Computed values

DFT (r2SCAN) run on cubic O₃Sc₂, Al substitutional on Sc, most stable configuration of each charge state (remark: one charge would lose its carrier to a band; not checked against measurements) finished: (0/1-) defect level above the top of the valence band = 4.69 eV, pressure coefficient of ε(0/-1) − E_V = 18 meV/GPa, pressure coefficient of E_C − ε(0/-1) = -9 meV/GPa
DFT (PBEsol) run on rock-salt TiC (space group Fm-3m), Ag on Ti's site (remark: not checked against measurements) finished: trace of the relaxation volume tensor = 3.1 Å^3, dE_f/dε for biaxial strain in the (001) plane, tension positive = -82 meV/%, strain derivative of the defect formation energy under uniaxial tension along [100] = -33 meV/%
harmonic transition-state theory on r2SCAN+rVV10//rev-vdW-DF2 run on surface step CHCHCH(O)CHCCC* + O* → CCHCH(O)CHCCC* + OH* on the (101̄1) face of ruthenium (remark: the same calculation in rev-vdW-DF2 missed its lab check on barriers; a much lower path may exist) finished: log10 of the forward rate constant in site⁻¹ s⁻¹ at 200 °C and unit coverages = -4.6, log10 of the forward rate constant in site⁻¹ s⁻¹ at 300 °C and unit coverages = -1.5, log10 of the forward rate constant in site⁻¹ s⁻¹ at 400 °C and unit coverages = 0.8, common logarithm of the rate constant of the back reaction in s⁻¹ per site, at 300 °C and unit coverages = -3.8
r2SCAN on r2SCAN+rVV10 geometries run on Mo(110)-(2×1) with 0.5 ML of O in threefold hollow sites, Cl atom (bonded to Ti, and to 3 Mo of the surface) of intact adsorbed TiCl4, θ = 0.89 nm⁻² (remark: partly dissociated, with a bond stretched by over 18%; at best metastable, as a reacted form is lower) finished: Bader effective charge of chlorine in the ground state = -0.60 e, final-state Bader charge of Cl, including the core-hole charge = -0.06 e, ΔN_Bader of the adsorbate (core-hole state minus ground state, overestimates charge transfer) = 0.57
RPBE//r2SCAN+rVV10 run on Co(0001) with 4.8×10¹⁴ F/cm² on its terrace, etch step *CoF + *F → CoF2(g) (the Co is an adatom, and takes F from the terrace), simulation cell with a 0.84 nm² cross-section parallel to the surface (remark: not checked against measurements; the initial surface has a lower form) finished: reaction energy to the adsorbed products, before desorption = -0.05 eV
hybrid DFT (HSE06) run on a regular Si-Si bond with added H near the interface of SiO2 on Si(001), 0.2 Å into the amorphous SiO2 from interface 2 (remark: one site in one model; shallow levels aren't counted; the passivant doesn't stay bonded at the defect; the defect moves or rebonds away from this site) finished: stable charge state q for E_F = E_V (Si) = 1 e, defect charge state with the Fermi level at the Si conduction band edge = -1 e
HSE06 on r2SCAN geometries (VASP) run on Si (space group P6₃/mmc), Al_Si at the (0001) I3 (T2) stacking fault, q = -1 (remark: not checked against measurements) finished: E_seg at the site nearest the fault plane, negative for binding = 0.022 eV, minimum segregation energy among sites near the fault, negative if attractive = 0.022 eV
transition-state theory on optB88-vdW//r2SCAN+rVV10 run on clean, unfunctionalized surface of amorphous Al₂O₃, (dimethylamino)trimethylsilane adsorbed, in-plane cell area 1.11 nm², pressure of the gas 10 Pa (remark: not checked against measurements; one patch of a glass that a learned potential made) finished: log10 θ_eq of the intact molecule at 250 °C, neglecting reactions = 0.0
r2SCAN ΔSCF on r2SCAN+rVV10 geometries run on clean Rh(111), surface Rh atom (bonded to 9 Rh, and to Mg of the adsorbate; level with the adsorbate-free surface's top heavy atom; one of 2 alike) beside intact adsorbed MgCp2, θ = 1.01 nm⁻² (remark: its lab check passed, but had no case like this; partly dissociated, with a bond stretched by over 18%; at best metastable, as a reacted form is lower) finished: Rh 3d5/2 binding energy (referenced to the Fermi level, calibrated to one measured line) = 306.73 eV, Rh 3d5/2 relative binding energy (substrate line set to zero) = -0.49 eV, Rh 3d5/2 CLS in the initial-state approximation, relative to the substrate peak = -0.59 eV, ΔBE_final(Rh 3d5/2) vs. substrate peak = 0.10 eV
LAK on r2SCAN geometries run on InGaZnO₄ (amorphous, low density, 5.53 g/cm³), O atom (bonded to 4 In; 3.59 Å from the defect) at an O vacancy (charge 0; the missing O was bonded to 2 In and 1 Zn; nearest metals In at 1.6 Å, In at 1.9 Å, Zn at 3.4 Å, Zn at 3.4 Å and Zn at 3.5 Å) (remark: such values missed their lab check; a learned potential made the glass) finished: C_Q(¹⁷O) = 2.09 MHz
optB88-vdW//rev-vdW-DF2 run on adlayer of IrCp on Ir(211), 1.09 nm² of surface per periodic cell (remark: not checked against measurements; at best metastable in rev-vdW-DF2; a forced packing, past saturation) finished: adsorbate formation energy averaged over the layer, 4.6 nm⁻², with chemical potentials set by Ir(s), CH₄(g) and H₂(g) = 5.24 eV
r2SCAN-D4//ωB97X-D3(BJ) run on gaseous InMe(NEt2), name: (diethylamido)(methyl)indium (remark: not checked against measurements) finished: IE_v = 7.02 eV, AIE = 5.72 eV, vertical electron affinity EA_v = 0.98 eV, adiabatic electron affinity E_ea = 1.53 eV, vertical electron detachment energy of the anion = 1.77 eV